According to LDA, Ti3Ta2NbGe4 (Amm2) (remark: doubtful: it includes the strain energy of another functional's geometry) has a ΔH_mix relative to Ti3Ta3Ge4 (Amm2) and Ti3Nb3Ge4 (Amm2) of -7.320 meV/atom. At the HSE06 level, RhPt2Al4 (C2/m) shows an electronic DOS in a window of about ±0.4 eV centered on the Fermi energy of 0.124 states/eV per atom.